{"formula": "TaTiNb4Ge4", "sg": "P4/m", "xc": "rMS-RPBEl", "theoretical band gap [eV]": 0.00}
{"formula": "orthorhombic Hf₆CN₅", "sg": "Cmmm", "xc": "HSE06", "theoretical band gap [eV]": 0.00}
{"formula": "W2GeSi3", "sg": "P21/m", "case": "(001) surface, 7.9 Å film", "xc": "HSE06", "theoretical band gap [eV]": 0.00}
{"formula": "monoclinic TiWO₃(1 0 0)", "sg": "C2/m", "case": "thickness t = 15.6 Å", "xc": "HSE06", "theoretical band gap [eV]": 0.00}
{"formula": "monoclinic Hf₂Ni₂BiSb", "sg": "C2/m", "xc": "HSEsol", "theoretical band gap [eV]": 0.00}
{"formula": "orthorhombic ordered W₀.₅Mo₀.₅Te₂", "sg": "Cmm2", "case": "isolated sheet, N = 3 layers", "xc": "r2SCAN", "theoretical band gap [eV]": 1.14}
{"formula": "Mn9SiGe2", "sg": "P-3m1", "xc": "r²SCAN+rVV10", "theoretical band gap [eV]": 0.00}
{"formula": "monoclinic AgInSTe(0 1 0)", "sg": "Cc", "case": "thickness t = 13.0 Å", "xc": "PBEsol", "theoretical band gap [eV]": 0.92}
{"formula": "monoclinic Pb₅SnS₆(0 1 0)", "sg": "C2/m", "case": "thickness t = 12.5 Å", "xc": "HSE06", "theoretical band gap [eV]": 1.47}
{"formula": "monoclinic V₃Mo₈(1 0 0)", "sg": "C2/m", "case": "thickness t = 14.1 Å", "xc": "HSE06", "theoretical band gap [eV]": 0.00}
{"formula": "monoclinic ordered Sn₀.₂₅Ge₀.₇₅(1 0 0)", "sg": "P2/m", "case": "slab thickness 13.6 Å, H-passivated", "xc": "HSE06", "remark": "doubtful: a label or description may not fit the structure that was computed", "theoretical band gap [eV]": 0.47}
{"formula": "monoclinic ordered Sn₂.₅Si₀.₅N₄", "sg": "Pm", "xc": "MS2", "theoretical band gap [eV]": 0.70}
{"formula": "orthorhombic La₅AuSn₂(1 0 0)", "sg": "Pbam", "case": "thickness t = 12.1 Å", "xc": "HSE06", "theoretical band gap [eV]": 0.00}
{"formula": "tetragonal Mg₂AgGaS₄(1 0 0)", "sg": "I4̄2m", "case": "thickness t = 11.4 Å", "xc": "HSE06", "theoretical band gap [eV]": 2.53}
{"formula": "trigonal Hf₃NbAl₂C₂", "sg": "P3m1", "xc": "HSE06", "theoretical band gap [eV]": 0.00}
{"formula": "Cu2CdSiSe3Te", "sg": "Cm", "case": "(010) surface, 4.1 Å film", "xc": "HSE06", "theoretical band gap [eV]": 2.34}